## Li3Ba2NbN4(0 0 1) slab [C2/c, no. 15], 14.3 Å film
PET-MAD-S 1.6 (machine-learned potential) results
surface formation energy: 0.97 J m⁻²

## PtPd4Cu4 [I4/mmm, no. 139]
GGA-PBEsol results
B_0: 195 GPa

## BiGaO3 [R-3]
r²SCAN+D3(BJ)-ATM results
hole effective mass (harmonic mean over directions): 1.567 m0

## Ba2LaNbO6 [I4/m, no. 87], V_La⁰ center, 40-atom cell, from the pure elements
MS0 results
remark: doubtful: it includes the strain energy of another functional's geometry
formation enthalpy: 11.34 eV